[DFT-r2SCAN] trigonal YCu3As2 in P-3m1: ΔEf = -0.57 eV atom⁻¹
[MS1] orthorhombic Ga4N2PAs in Amm2: reflectance R at λ = 589 nm = 26.71 %, real refractive index (589 nm) = 3.093, optical constant k at λ = 589 nm = 0.356, real refractive index (193 nm) = 2.424, optical constant k at λ = 193 nm = 2.210
[DFT-PBEsol] tetragonal Pd2B in I4/mcm: N(E) within ~0.4 eV of EF = 0.386 states/eV per atom
[DFT-PBEsol] HfZrInN in P2/c, 2 + 2 superlattice: N(E) within ~0.4 eV of EF = 0.391 states/eV per atom
[BLYP] tetragonal MgHgCd2Se4 in I-4, superlattice with 1/1 periodicity: average electron effective mass = 0.06 m0
[AM05] hexagonal Ag2B in P6_3/mmc: N(E) within ~0.4 eV of EF = 0.345 states/eV per atom
[DFT-r2SCAN] BaSrNi2S6 in P-3m1, 2 + 2 superlattice: volume = 21.0 Å³ per atom
[MN15-L] tetragonal BaSrMg2Si2 in P4mm: computed band gap = 0.00 eV